Computed values

Fe3Ge (Fm-3m), neutral Fe vacancy, site 8c at 0.25 0.25 0.25, Fe-rich | DFT (r2SCAN) | energy of formation: 0.2 eV